When AgAuAl₂Se₄ in I-4 is calculated with hybrid DFT (HSE06), the computed band-gap energy is 1.68 eV.
When Cs₃NbSe₃Te in R3m is calculated with MACE-MPA-0 (machine-learned potential), the atomic volume is 43.7 A^3/atom.
We ran PBEsol+SOC on TaGe2 in P4/nmm (remark: doubtful: it includes the strain energy of another functional's geometry) and found that its total-energy difference E − E_P6222 is 106.6 meV/atom.
We ran HISS+SOC on Ga₃AlN₃As in P3m1 (+1.2% shear strain between [1-100] and [11-20]) and found that its near-Fermi-level density of states (DOS, window half-width ≈ 0.2 eV) is 0.054 states/eV per atom, its energy relative to the unstrained structure is 0.462 meV/atom and its σ_shear is 1.008 GPa.
When Ra₂Mg₄Se₅S in C2 is calculated with DFT-PBEsol, the ⟨ε∞⟩ is 5.868 and the long-wavelength refractive index n∞ averaged over polarisation directions is 2.422.
When MgCd3HgO5 in P1 is calculated with DFT (r2SCAN), the Γ-point frequency of the computational cell's topmost phonon branch is 520.2 cm^-1.
We ran BEEF-vdW on ordered PtS₀.₅Se₁.₅ in P-3m1 (remark: doubtful: it relaxed to a cell whose proportions differ from the given one's by over 8%) and found that its softest optical mode frequency at q = 0 (negative if unstable) is 83.50 cm^-1.
When PtSiS₃ in C2/m is calculated with rev-vdW-DF2 (remark: doubtful: it includes the strain energy of another functional's geometry), the ΔEf is -0.61 eV/atom.